Calculated properties

Ni(OH)Cl (R3m) by HSE06 → calculated band gap 4.48 eV